## triclinic Al2Mn3Si3 (space group P-1, no. 2)
DFT-r2SCAN results
average frequency weighted by the Mn partial VDOS: 242 cm⁻¹
average frequency weighted by the Al partial VDOS: 276 cm⁻¹
average frequency weighted by the Si partial VDOS: 301 cm⁻¹

## Ba5Rh2O9 (space group P321)
DFT-r2SCAN results
average frequency weighted by the Ba partial VDOS: 98 cm⁻¹
average frequency weighted by the Rh partial VDOS: 246 cm⁻¹
average frequency weighted by the O partial VDOS: 344 cm⁻¹

## tetragonal ordered Ba0.5Sr0.5ZnF4 (space group I-4, no. 82)
DFT-r2SCAN results
average frequency weighted by the Ba partial VDOS: 111 cm⁻¹
average frequency weighted by the Sr partial VDOS: 142 cm⁻¹
average frequency weighted by the Zn partial VDOS: 184 cm⁻¹
average frequency weighted by the F partial VDOS: 255 cm⁻¹

## orthorhombic CsO4PPb (space group Pnma, no. 62)
DFT-r2SCAN results
average frequency weighted by the Cs partial VDOS: 65 cm⁻¹
average frequency weighted by the Pb partial VDOS: 76 cm⁻¹
average frequency weighted by the P partial VDOS: 613 cm⁻¹
average frequency weighted by the O partial VDOS: 453 cm⁻¹

## Ag2VO2(AsO4) (space group P-1)
DFT-r2SCAN results
average frequency weighted by the Ag partial VDOS: 77 cm⁻¹
average frequency weighted by the V partial VDOS: 355 cm⁻¹
average frequency weighted by the As partial VDOS: 324 cm⁻¹
average frequency weighted by the O partial VDOS: 445 cm⁻¹

## rhombohedral MgO6Rh2Ru (space group R3, no. 146)
DFT-r2SCAN results
first moment of the normalized phonon density of states: 391 cm⁻¹
first-moment Debye temperature: 751 K
largest phonon band gap: 31 cm⁻¹
phonon zero-point energy EZP: 72.8 meV per atom
heat capacity per unit mass at constant volume and 298 K: 0.429 J/g·K

## tetragonal AgErTe2 (space group P-42_1m, no. 113)
r2SCAN+rVV10 results
average frequency weighted by the Ag partial VDOS: 70 cm⁻¹
average frequency weighted by the Er partial VDOS: 91 cm⁻¹
average frequency weighted by the Te partial VDOS: 107 cm⁻¹

## tetragonal Cu2O4Zn (space group I4_1/amd, no. 141)
DFT-r2SCAN results
average frequency weighted by the Cu partial VDOS: 281 cm⁻¹
average frequency weighted by the Zn partial VDOS: 177 cm⁻¹
average frequency weighted by the O partial VDOS: 467 cm⁻¹

## orthorhombic CrFeP (space group Pnma, no. 62)
DFT-r2SCAN results
first moment of the normalized phonon density of states: 294 cm⁻¹
first-moment Debye temperature: 563 K
largest phonon band gap: 16 cm⁻¹
phonon zero-point energy EZP: 54.6 meV per atom
heat capacity per unit mass at constant volume and 298 K: 0.452 J/g·K

## hexagonal OSrTeZn (space group P6_3mc, no. 186)
DFT-r2SCAN results
average frequency weighted by the Sr partial VDOS: 121 cm⁻¹
average frequency weighted by the Zn partial VDOS: 155 cm⁻¹
average frequency weighted by the O partial VDOS: 354 cm⁻¹
average frequency weighted by the Te partial VDOS: 106 cm⁻¹

## Ni2PtS6 (space group C2/m)
r2SCAN+rVV10 results
average frequency weighted by the Ni partial VDOS: 259 cm⁻¹
average frequency weighted by the Pt partial VDOS: 153 cm⁻¹
average frequency weighted by the S partial VDOS: 278 cm⁻¹

## orthorhombic Rb3S4Ta (space group Pnma, no. 62)
r2SCAN+rVV10 results
average frequency weighted by the Rb partial VDOS: 73 cm⁻¹
average frequency weighted by the Ta partial VDOS: 150 cm⁻¹
average frequency weighted by the S partial VDOS: 218 cm⁻¹